{"compound": "ZrLiSiAs", "space_group": "P4/nmm, no. 129", "system": "(100)-oriented surface, t_film = 7.3 Å", "method": "DFT-PBEsol", "average nearest-neighbor distance [angstrom]": 2.514, "slab thickness between the outermost nuclei [angstrom]": 6.230, "smallest interatomic separation [angstrom]": 2.460}